First-principles data

slab model of the monoclinic ZrO2 (111) surface (P21/c, free-standing, 5 cation layers), in-plane lattice: relaxed, reference area: as cut, surfaces: bare by r2SCAN+rVV10 (remark: not checked against measurements) => surface energy (mean of both faces) 1.50 J/m², energy relative to the bulk monoclinic (P21/c) phase 463.6 meV per cation, magnitude of the difference between its faces' vacuum levels 0.00 eV
freestanding (112)-oriented tetragonal Hf0.5Zr0.5O2 (P42/nmc) thin film with a thickness of 8 cation layers, (hkl) in the 3.6 × 3.6 × 5.2 Å cell setting, Hf/Zr ordered in alternate planes, in-plane εxx = εyy = +3%, no adsorbates by r2SCAN+rVV10 (remark: not checked against measurements; it may have no barrier to the lower form; only metastable) => surface energy (mean of both faces, relative to the equally strained crystal) 1.90 J/m², energy relative to the bulk monoclinic (P21/c) phase without strain 717.5 meV per cation, energy above the lowest structure found for this film 57 meV per cation, magnitude of the difference between its faces' vacuum levels 0.00 eV
isolated MgO(110) slab of 10 cation planes built from the B1 (Fm-3m) phase, in-plane lattice: relaxed, reference area: as cut, surfaces: bare by PBEsol on r2SCAN+rVV10 geometries (remark: not checked against measurements) => surface energy (mean of both faces) 2.21 J/m², energy relative to the bulk rock salt (Fm-3m) phase 342.1 meV per cation, magnitude of the difference between its faces' vacuum levels 0.00 eV
free-standing α-PbO2-type (Pbcn) TiO2(100) slab with 8 cation layers, 4.5 x 5.5 x 4.9 Å reference cell for hkl, uncovered surfaces by PBEsol on r2SCAN+rVV10 geometries (remark: not checked against measurements) => surface energy (mean of both faces) 1.30 J/m², magnitude of the difference between its faces' vacuum levels 0.01 eV
isolated Al2O3(010) slab of 10 cation layers built from the θ phase (C2/m), 11.8 x 2.9 x 5.6 Å reference cell for hkl, uncovered surfaces by one-shot HSE06 on r2SCAN+rVV10 orbitals and geometries (remark: not checked against measurements) => surface energy (mean of both faces) 1.86 J/m², energy relative to the bulk α (corundum, R-3c) phase 417.1 meV per cation, energy of the crystal that it was cut from relative to the bulk α (corundum, R-3c) phase 45.1 meV per cation
freestanding (112)-oriented tetragonal HfO2 (P42/nmc) thin film with a thickness of 8 cation layers, Miller indices refer to a 3.6 × 3.6 × 5.2 Å cell, 1×2 supercell, clean surfaces by one-shot HSE06 on r2SCAN+rVV10 orbitals and geometries (remark: not checked against measurements; it may have no barrier to the lower form; only metastable) => surface energy (mean of both faces) 1.64 J/m², energy relative to the bulk monoclinic (P21/c) phase 621.5 meV per cation
Mo3Al (Pm-3n), (211) surface, outer planes as cut: Mo2/Mo2/Al2Mo2/Mo2 at depths of 0.0/1.0/1.5/2.0 Å by rev-vdW-DF2 (remark: not checked against measurements) => surface energy (at mid-range chemical potentials) 3.47 J/m², surface energy (Al-poor limit) 3.42 J/m², surface energy (Al-rich limit) 3.52 J/m²
CoSi2, (112) facet, unreconstructed fluorite lattice, miscut from (111), terraces capped by a whole Si-Co-Si triple layer, second most favourable edge in PBEsol with chemical potentials halfway between their limits, 5-coordinate Si as the most undercoordinated atom, bulk stoichiometry preserved by LDA on rescaled PBEsol geometries (remark: not checked against measurements) => surface energy 2.32 J/m²
orthorhombic NiSi (No. 62), (111) facet, outer planes as cut: Ni/Si/Ni/Si at depths of 0.0/0.7/1.0/1.1 Å, axes: 5.2 × 3.4 × 5.6 Å by rev-vdW-DF2 (remark: not checked against measurements) => surface energy 1.87 J/m²
tetragonal Pt2Si (No. 139), (213) facet, outer planes as cut: Pt/Si/Pt/Pt at depths of 0.0/0.3/0.7/1.3 Å, axes: 4.0 × 4.0 × 6.0 Å by rev-vdW-DF2 (remark: not checked against measurements) => surface energy 1.62 J/m²
CoSi (P213), (310) surface, outer planes as cut: Si/Si/Co/Si at depths of 0.0/0.2/0.3/0.6 Å by rev-vdW-DF2 (remark: not checked against measurements) => surface energy (at mid-range chemical potentials) 2.33 J/m², surface energy (Si-poor limit) 2.44 J/m², surface energy (Si-rich limit) 2.22 J/m²
orthorhombic HfSi (No. 62), (111) facet, outer planes as cut: Hf/Si/Si/Hf at depths of 0.0/0.7/1.0/1.7 Å, axes: 6.9 × 3.8 × 5.2 Å by optB88-vdW//rev-vdW-DF2 (remark: not checked against measurements) => surface energy 2.26 J/m²
orthorhombic Ni2Si (No. 62), (102) facet, outer planes as cut: Ni/Ni/Si/Si at depths of 0.0/0.5/0.7/0.8 Å, axes: 5.0 × 3.7 × 7.0 Å by r2SCAN+rVV10//rev-vdW-DF2 (remark: not checked against measurements) => surface energy (at mid-range chemical potentials) 2.30 J/m²
MoSi2, (2 1 -1) free surface, C11b structure, unreconstructed, vicinal to (110), third lowest-energy edge termination in PBEsol at midway chemical potentials, whose least coordinated atom is Mo with 5 neighbours, with 1 fewer Si atom per period than the crystal and its terraces would have by LDA on rescaled PBEsol geometries (remark: not checked against measurements) => surface energy (chemical potentials midway between the pure elements' limits) 3.33 J/m²
cubic Cu (No. 225), (5 5 -1) free surface, vicinal to (110), no surface reconstruction by DFT (PBEsol) (remark: not checked against measurements) => surface energy 1.88 J/m²
NiSi2 (Fm-3m), (100) surface, outer planes as cut: Ni/Si2/Ni/Si2 at depths of 0.0/1.4/2.7/4.1 Å by rev-vdW-DF2 (remark: not checked against measurements; in this method the crystal is unstable against its neighbouring phases) => surface energy (at mid-range chemical potentials) 1.87 J/m², surface energy (Si-poor limit) 1.88 J/m², surface energy (Si-rich limit) 1.87 J/m²
orthorhombic Rh2Si (No. 62), (111) facet, outer planes as cut: Si/Si/Rh/Rh at depths of 0.0/0.2/0.8/1.0 Å, axes: 5.5 × 3.9 × 7.4 Å by r2SCAN+rVV10//rev-vdW-DF2 (remark: not checked against measurements) => surface energy (at mid-range chemical potentials) 2.64 J/m²
tetragonal Al3Ta (No. 139), (101) facet, outer planes as cut: Al/Ta/Al/Al at depths of 0.0/0.9/1.8/2.6 Å, axes: 3.8 × 3.8 × 8.6 Å by RPBE//rev-vdW-DF2 (remark: not checked against measurements) => surface energy (at mid-range chemical potentials) 2.22 J/m²
a free-standing (01-12) film of 3 cation layers cut from α (corundum, R-3c) Ga2O3, indexed on a 5.0 × 5.0 × 13.4 Å cell, bare by one-shot HSE06 on r2SCAN+rVV10 orbitals and geometries (remark: not checked against measurements) => surface energy (mean of both faces) 1.48 J/m², energy relative to the bulk β (C2/m) phase 891.5 meV per cation, energy of the crystal that it was cut from relative to the bulk β (C2/m) phase 72.4 meV per cation
a free-standing (0001) film of 3 cation layers cut from wurtzite (P63mc) AlN, 2×2 cell, with 3 × (OH⁻ added on the positive face and H⁺ added on the negative face) per 33 Å² cell by r2SCAN on r2SCAN+rVV10 geometries (remark: not checked against measurements) => surface energy (mean of both faces, relative to the crystal and free H2O at 0 K) -0.18 J/m², energy relative to the bulk wurtzite (P63mc) phase and free H2O at 0 K -62.0 meV per cation
cubic RuAl (No. 221), (4 4 -1) free surface, vicinal of (110), no reconstruction, lowest-energy step termination at mid-range μ in PBEsol, lowest CN = 7 (Al), Al step excess of +0.5 atoms per period over bulk and terrace contributions by RPBE on rescaled PBEsol geometries (remark: not checked against measurements) => surface energy (chemical potentials midway between the pure elements' limits) 2.09 J/m²